DFT results

* pristine Al(111), Al atom (in CH3Al; bonded to C, and to 3 Al of the surface) of the adsorbed product of the step AlMe2* → AlMe* + Me* (earlier: AlMe3 monomer dissociates at its bond to Me), 0.91 nm⁻² coverage: RPBE ΔSCF on r2SCAN+rVV10 geometries (remark: not checked against measurements; the product may have lower forms) core-level Al 2p3/2 binding-energy shift (relative to Al bonded to 3 C in gaseous AlMe3, after adding the adsorbate-free surface's work function) -2.83 eV
* OH-terminated m-ZrO2(-111) (4.5 bridging OH nm⁻²), C atom (bonded to H and 2 C; one of 3 alike) of intact adsorbed ZrCp(NMe2)3, 0.75 nm⁻² coverage: r2SCAN+rVV10 (remark: partly dissociated, with a bond stretched by over 18%; a bond of the surface opens) bond length C-H 1.08 Å, shortest bond length C-C 1.40 Å, longest bond length C-C 1.42 Å, height above the adsorbate-free surface's top heavy atom 2.5 Å
* rhombohedral Bi2Te3, W dopant on a Bi site: r2SCAN+rVV10 (remark: the spin is unsure) local moment on the W atom (charge 0, in its PAW sphere) 2.37 μB
* a single Re adatom on Rh(100): DFT-PBEsol (remark: the same calculation in r2SCAN+rVV10 missed its lab check on metal adatoms; the adatom is metastable, as it's lower once it enters or rearranges the surface) adsorption energy from the free atom (negative if bound) -7.095 eV
* the gas-phase ligand exchange Ga(C2H5)3 + In(CH3)3 → Ga(C2H5)2(CH3) + In(C2H5)(CH3)2: ωB97M-V//ωB97X-D3(BJ) (remark: not checked against measurements) reaction enthalpy at 298 K 1.0 kJ/mol, Gibbs energy of reaction at 100 °C and 1 bar -4.0 kJ/mol, Gibbs energy of reaction at 200 °C and 1 bar -5.4 kJ/mol, Gibbs energy of reaction at 300 °C and 1 bar -6.8 kJ/mol, Gibbs energy of reaction at 400 °C and 1 bar -8.2 kJ/mol
* reaction hfac* → CF3CCHC(CF3)O* + O* on Al/Cu-terminated θ-CuAl2(101), hfac: hexafluoroacetylacetonate: r2SCAN+rVV10//rev-vdW-DF2 (remark: not checked against measurements; the surface itself rearranges) reaction energy (each species adsorbed separately) -1.34 eV
* indium gallium oxide (amorphous, 1 In per 2 Ga), O atom (neighbours Ga at 1.84 Å (which has 4 O), In at 2.02 Å (4 O), In at 2.25 Å (4 O); 3.62 Å from the defect) at an O vacancy holding one H (charge -1; as H on metal; the missing O was bonded to 1 In and 2 Ga; nearest metals Ga at 1.6 Å, In at 1.7 Å, Ga at 2.1 Å, Ga at 3.2 Å and Ga at 3.8 Å): LAK on r2SCAN geometries (remark: such values missed their lab check; a learned potential made the glass; metals trap two of the electrons, and in HSE06 such forms are almost never as stable as charge +1) quadrupole coupling C_Q of ¹⁷O 5.56 MHz, field-gradient asymmetry η 0.58
* the reaction MoOCl3* → MoOCl2* + Cl* on Mo(110) precovered with 10.7 O per nm², 1.12 nm² cell: rev-vdW-DF2 (remark: this method missed its lab check on clean surfaces' barriers; the layer has a lower arrangement that the search missed; the layer rearranges into a higher form than its reference, and a lower one may exist) energy of the transition state relative to the gas-phase reactant -2.78 eV, energy of the transition state less that on the clean surface, both relative to the gas 2.38 eV
* oxygen-vacancy–fluorine complex near the amorphous HfO2/amorphous SiO2 interface (model no. 2), 1.0 Å from interface 1 on the amorphous HfO2 side: DFT-r2SCAN (remark: one site in one model; a lower structure may be missing; not checked against measurements) binding energy (positive if bound) relative to a free F atom (Fermi level at the VBM of amorphous HfO2) 4.32 eV, binding energy (positive if bound) relative to a free F atom (Fermi level at mid-gap of amorphous HfO2) 6.54 eV
* SiCl4 on Si-terminated NbSi2(10-12) with 3.9 preadsorbed CH3O per nm², cell cross-section 1.53 nm^2: RPBE//rev-vdW-DF2 (remark: the same calculation in rev-vdW-DF2 missed its lab check on clean surfaces) adsorption energy (negative if bound) 0.24 eV, change in adsorption energy from the clean surface (positive if weaker) 0.02 eV
* indium gallium oxide (amorphous, 1 In per 1 Ga), O atom (bonded to 1 In and 2 Ga; 2.65 Å from the defect) at interstitial H (charge -1; as a hydroxyl; nearest metals Ga at 2.3 Å, Ga at 2.6 Å, In at 2.6 Å, In at 2.9 Å and Ga at 3.1 Å): DFT-r2SCAN (remark: such values missed their lab check; a learned potential made the glass; metals trap two of the electrons, and in HSE06 such forms are almost never as stable as charge +1; includes a lasting rearrangement of the glass) quadrupole coupling C_Q of ¹⁷O 5.00 MHz, field-gradient asymmetry η 0.45
* cyclo[CH2CH2CH2CHCHCH]* → chd* + H* on Ir(100), chd: 1,3-cyclohexadiene: r2SCAN+rVV10//rev-vdW-DF2 (remark: not checked against measurements) reaction energy (each species adsorbed separately) -0.66 eV
* N-vacancy defect near the interface between Al2SiO5 and GaN(0001), interface 1 (Al2SiO5 on Ga-polar GaN(0001)), 1.5 Å into the GaN: HISS (remark: one site in one model; a metastable level in HSE06; the same calculation in HSE06 missed its lab check) transition level above valence band of GaN (0/-1) 3.26 eV
* HfB2 in #191, vacancy-mediated migration of Ta, occupying the Hf lattice site, associated with a missing Hf atom: optB86b-vdW on r2SCAN geometries (remark: the same calculation in r2SCAN missed its lab check; may not be converged with the cell's size) activation energy of diffusion at a fixed vacancy concentration 6.85 eV
* amorphous Al2O3/amorphous InGaZnO4 heterostructure, O atom (bonded to 1 H at 0.96 Å, 1 Ga at 2.07 Å, 1 In at 2.21 Å and 1 Zn at 2.29 Å; bonded to the added H; 0.9 Å into the amorphous InGaZnO4 from the interface) at an O vacancy with added H (charge +3; 0.4 Å into the amorphous InGaZnO4 from the interface) in a stack: DFT-HSE06 (remark: one small model of the interface; includes a wider rearrangement of the stack; an unsure alignment; atoms move off their sites; the passivant doesn't stay bonded at the defect) intrinsic-atomic-orbital (IAO) charge of O (ground state) -0.79 e
* the reaction SiFN(CH3)2* → N(CH3)2* + SiF* on Ni/Si-terminated NiSi(010) (axes b < a < c): optB88-vdW//rev-vdW-DF2 (remark: not checked against measurements) reaction energy (each species adsorbed separately) 0.18 eV
* 4H-polytype SiC(0001) with a full layer of H, one on each top Si atom, recoil ejection of SiH from the surface, kick 50° from the outward normal at a random open azimuth to the group SiH as a whole, which has 3 Si-C bonds to the surface and whose Si lies 1.49 Å below the highest atom, 0.98 nm² cell at 0 K, one trajectory after a recoil of 14.91 eV: r2SCAN molecular dynamics kinetic energy of the SiH along the normal (at 8.36 fs) 5.19 eV, kinetic energy of the SiH along the normal (at 17.41 fs) 3.53 eV, kinetic energy of the SiH along the normal (at 29.84 fs) 2.27 eV, kinetic energy of the SiH along the normal (at 43.39 fs) 1.60 eV, kinetic energy of the SiH along the normal (at 59.97 fs) 1.24 eV, kinetic energy of the SiH along the normal (at 78.38 fs) 0.82 eV
* Si3N4 on the polar faces of Al0.25Ga0.75N, N atom (bonded to 1 H at 1.02 Å and 2 Si at 1.69 to 1.72 Å; 2.8 Å from the defect's centre; 2.8 Å into the amorphous Si3N4 from the interface at the metal face (0001) of Al0.25Ga0.75N) at an N dangling bond (backed by two Si and one Ga) (charge -1; 1.1 Å into the amorphous Si3N4 from the interface at the metal face (0001) of Al0.25Ga0.75N) in a stack: DFT-HSE06 (remark: one small model of the interface) intrinsic-atomic-orbital (IAO) charge of N (ground state) -1.00 e
* cubic ZnS, In interstitial migration, path: the lowest for long-range travel, charge +1: DFT-PBEsol (remark: not checked against measurements) migration barrier 0.32 eV
* the gas-phase ligand exchange PtF6 + BCl3 → PtClF5 + BCl2F: transition-state theory with Eckart tunneling on PBE0-D3(BJ)//ωB97X-D3(BJ) (remark: not checked against measurements; in ωB97M-V at 300 °C it's limited by collisions, so only an upper bound; overstated, as the saddle lies below the reactants; strong spin-orbit coupling is left out) log10 of the rate constant in cm³ molecule⁻¹ s⁻¹ (100 °C, high-pressure limit) -9.6, log10 of the rate constant in cm³ molecule⁻¹ s⁻¹ (200 °C, high-pressure limit) -9.7, log10 of the rate constant in cm³ molecule⁻¹ s⁻¹ (300 °C, high-pressure limit) -10.0, log10 of the rate constant in cm³ molecule⁻¹ s⁻¹ (400 °C, high-pressure limit) -10.3
* the third transition state in the aqueous cleavage of the Si-Si bond of Si(NH2)3-SiH3 (a cluster model of silicon-rich nitride) by OH⁻, 3 further explicit waters, etchant at 1 mol/L, associative path; at this point: H transfer: ωB97M-V/SMD//B3LYP-D4 intrinsic atomic orbital charge on the central Si 1.77 e, intrinsic atomic orbital charge on the leaving Si 0.00 e
* amorphous Al2O3/amorphous SiO2 heterostructure, O atom (bonded to 3 Al at 1.78 to 1.94 Å; 3.5 Å from the defect's centre; 3.7 Å into the amorphous Al2O3 from the other interface) at an O vacancy (charge 0; 4.4 Å into the amorphous Al2O3 from the interface) in a stack: PBEsol ΔSCF on HSE06 geometries (remark: atoms' shifts narrowly missed their lab check; one small model of the interface; includes a wider rearrangement of the stack; atoms move off their sites) core-level O 1s binding-energy shift (relative to the mean line inside the amorphous Al2O3 without the defect) 0.20 eV, initial-state part of the O 1s shift (relative to the mean line inside the amorphous Al2O3 without the defect) 0.30 eV, final-state (screening) part of the O 1s shift (relative to the mean line inside the amorphous Al2O3 without the defect) -0.10 eV
* a-InGaZnO4, Ga atom (bonded to 4 O; 3.19 Å from the defect) at an O vacancy (charge +2; the missing O was bonded to 1 In, 1 Ga and 2 Zn; nearest metals Zn at 1.9 Å, Ga at 2.0 Å, Zn at 2.4 Å, In at 2.5 Å and Ga at 3.2 Å): DFT-r2SCAN (remark: not checked against measurements; a learned potential made the glass; without the cell's charged background, about 0.2 eV higher per unit of positive charge; with the core hole its sign may differ) initial-state Ga 1s binding-energy shift (relative to its element's mean in the defect-free film) 0.00 eV, initial-state Ga 1s binding-energy shift (relative to the same atom without the defect) 0.06 eV
* Si, substitutional Au complexed with a monovacancy, lowest-energy configuration for each charge state: DFT-r2SCAN relaxation volume (charge -1, Fermi level at the valence band top) -31.8 Å³, relaxation volume (charge -1, Fermi level at the conduction band bottom) -29.0 Å³, slope of the formation energy with tensile biaxial strain in the (001) plane (charge -1, Fermi level at the valence band top) 243 meV/%, slope of the formation energy with tensile strain under uniaxial stress along [110] (charge -1, Fermi level at the valence band top, minimum over orientations) 51 meV/%, slope of the formation energy with tensile strain under uniaxial stress along [110] (charge -1, Fermi level at the valence band top, maximum over orientations) 177 meV/%